Within r2SCAN shifted to the HSE06 gap, GaInMgS4 in I-4, tetragonal is found to have a RI at 589 nm (polarization ⊥ c) of 2.34 and a real part of the refractive index for E ∥ c at 589 nm of 2.35.
PtLi2Br6 in P-31m, trigonal was studied in r2SCAN+rVV10 shifted to the HSE06 gap, where its RI at 589 nm (polarization ⊥ c) equals 2.39 and its real part of the refractive index for E ∥ c at 589 nm equals 2.27.
BeBiCsCl6 in P3, trigonal was studied in r2SCAN+rVV10 shifted to the HSE06 gap, where its RI at 589 nm (polarization ⊥ c) equals 1.84 and its real part of the refractive index for E ∥ c at 589 nm equals 1.78.
Within r2SCAN shifted to the HSE06 gap, CdGdSbO in P4/nmm, tetragonal is found to have a RI at 589 nm (polarization ⊥ c) of 3.83 and a real part of the refractive index for E ∥ c at 589 nm of 3.87.
Within r2SCAN shifted to the HSE06 gap, V4InCuS8 in I-4m2, tetragonal is found to have a RI at 589 nm (polarization ⊥ c) of 2.76 and a real part of the refractive index for E ∥ c at 589 nm of 3.59.
Co2MnTi3P6O24 in P1, triclinic was studied in r2SCAN+U shifted to the HSE06 gap, where its refractive index at 589 nm at 54° to the c axis equals 1.91, its refractive index at 589 nm in a direction 53° from the a axis equals 1.92 and its refractive index at 589 nm in a direction 33° from the b axis equals 1.93.
Cs4GeSe4 in P42/nmc, tetragonal was studied in r2SCAN+rVV10 shifted to the HSE06 gap, where its RI at 589 nm (polarization ⊥ c) equals 2.11 and its real part of the refractive index for E ∥ c at 589 nm equals 2.09.
C2H12Fe2N2O10P2 in P21/c was studied in r2SCAN+U+rVV10 shifted to the HSE06 gap, where its refractive index at 589 nm at 35° to the c axis equals 1.72, its refractive index along the b axis at 589 nm equals 1.78 and its refractive index at 589 nm in a direction 39° from the a axis equals 1.78.
InBiSe3 in R3m, rhombohedral was studied in r2SCAN shifted to the HSE06 gap with spin–orbit coupling, where its RI at 589 nm (polarization ⊥ c) equals 5.24 and its real part of the refractive index for E ∥ c at 589 nm equals 5.14.
Within r2SCAN+rVV10 shifted to the HSE06 gap, BaAu2GeSe2S2 in C2 is found to have a refractive index along the b axis at 589 nm of 2.77, a refractive index n for 589 nm light polarised almost normal to the a–b plane of 2.93 and a refractive index at 589 nm in a direction 10° from the a axis of 3.03.
Within r2SCAN+rVV10 shifted to the HSE06 gap, HgNF in P21/c, monoclinic is found to have a refractive index at 589 nm for light polarized almost perpendicular to the bc plane of 1.74, a refractive index at 589 nm at 7° to the c axis of 2.09 and a refractive index along the b axis at 589 nm of 2.14.
InAc3Rb4O8 in R-3m, rhombohedral was studied in r2SCAN shifted to the HSE06 gap, where its RI at 589 nm (polarization ⊥ c) equals 1.95 and its real part of the refractive index for E ∥ c at 589 nm equals 1.86.